Calculated properties

Calculations on a free-standing (110) slab of tetragonal (P42/nmc) HfO$_{2}$ with 6 cation layers (hkl for a 3.6 × 3.6 × 5.2 Å cell, adsorbate-free, in-plane cell optimized, symmetry enforced, areas quoted as cleaved) with r2SCAN+rVV10 (remark: the same calculation in HSE06 missed its lab check; keeps its phase only while its symmetry is held; the k-mesh can miss a band edge) yield a mean bulk-based ionization potential (IP) of the top and bottom surfaces of 8.40 eV.